double perovskite Sr₂CaUO₆
functional: r²SCAN (on a learned potential's structures, which DFT didn't relax again where its forces were small, with any size correction from that potential's own relaxations)
remark: here with no correction for the supercell's size
migration barrier for interstitial H in all three directions: 0.59 eV

scheelite-type thorium germanate
functional: r²SCAN (on a learned potential's structures, which DFT didn't relax again where its forces were small, with any size correction from that potential's own relaxations)
migration barrier for interstitial H in all three directions: 0.576 eV